DFT results

Task: estimate the r²SCAN+U result for monoclinic Sr3CoFeO5 (Cm, No. 8).
Answer: net magnetic moment μ 0.0 μ_B/atom

Task: estimate the HSE result for rhombohedral Rb2YSbSe2S2 (R-3m, No. 166).
Answer: calculated minimum vertical gap between the valence and conduction bands 2.13 eV

Q: What does r²SCAN give for orthorhombic zirconium titanate (Cmmm, No. 65)?
A: The average volume per atom is 12 A^3/atom.

Q: What does HSE give for orthorhombic NbSbO4 (Pna21, No. 33)?
A: The formation energy is -2.2 eV per atom.